DFT-HSE06 run on ordered Hg0.125Cd0.875Te (F-43m), missing tellurium atom, Wyckoff 16e, x = 0.87, y = 0.87, z = 0.87 (remark: further charges may be stable) finished: transition level above valence band (+2/0) = 0.74 eV, transition level below conduction band (+2/0) = 0.53 eV
DFT-HSE06 run on huntite-type YAl3(BO3)4, (10-11)-oriented surface, O termination above O and B, from the bulk band edges finished: ionization energy = 8.60 eV